We ran ωB97X-D3(BJ) on the gas-phase reaction Hf(MeCp)2(CH3)2 + cyclo[NHSiH2NHSiH2] → Hf(cyclo[NSiH2NHSiH2])(MeCp)2(CH3) + CH4 (second reactant: a molecular model of a silazane ring of two Si; surface modeled: silicon nitride) (remark: a structure keeps a stray imaginary mode) and found that its internuclear distance of the reacting H–N bond in the second reactant is 1.00 Å and its Mayer bond order of the reacting H-N bond in the second reactant is 0.96.